1. In3P2As in Cc, (010) surface, 12.6 Å film: PBEsol valence band maximum below the vacuum level 5.05 eV
2. trigonal Sn2HfSe6 in #162, nanosheet, layer number N = 1: mTASK valence band maximum below the vacuum level 6.50 eV
3. rhombohedral ErCsS2(11-20) slab in #166, thickness t = 8.1 Å: PBEsol (remark: doubtful: the run may have ended in a false, metastable or unconverged electronic or spin state) valence band maximum below the vacuum level 4.16 eV
4. orthorhombic TaTlSe3(0 0 1) slab in #62, thickness t = 7.4 Å: AM05 valence band maximum below the vacuum level 5.03 eV
5. tetragonal CdK2GeO4(1 0 0) slab in #82, thickness t = 8.8 Å: HSE06 valence band maximum below the vacuum level 6.39 eV
6. monoclinic ZrTl2Se3(0 1 0) slab in #11, thickness t = 4.0 Å: r²SCAN+rVV10 valence band maximum below the vacuum level 5.74 eV
7. monoclinic AgP3O8(1 1 0) slab in #12, thickness t = 4.1 Å: HISS valence band maximum below the vacuum level 8.75 eV
8. monoclinic Sn4TiS5Se5 in #8, nanosheet, layer number N = 1: r²SCAN+D3(BJ) (remark: doubtful) valence band maximum below the vacuum level 6.22 eV
9. tetragonal ordered Hg0.75Zn0.25Te(1 0 0) slab in #121, thickness t = 9.6 Å: r2SCAN valence band maximum below the vacuum level 5.42 eV
10. tetragonal SnFr2I4(1 0 0) slab in #139, thickness t = 12.3 Å: PBEsol valence band maximum below the vacuum level 4.63 eV
11. monoclinic CsHSe(1 1 0) slab in #11, thickness t = 10.8 Å: r²SCAN+SOC valence band maximum below the vacuum level 4.36 eV
12. triclinic MnAs2F12 in #2, nanosheet, layer number N = 1: r²SCAN+rVV10 valence band maximum below the vacuum level 8.56 eV